Br diffusion in fcc Rh (bulk) by RPBE (remark: the same calculation in r2SCAN missed its lab check) → Q = E_f + Em (E_f = 0 if no defect must form) 2.72 eV